Calculated properties

With r²SCAN, we obtain for a pair of substitutional ruthenium (replacing aluminum) and interstitial nitrogen atoms in Al (Fm-3m) (supercell with 108 lattice sites) a Ru–N separation in the most stable configuration found of 4.29 Å.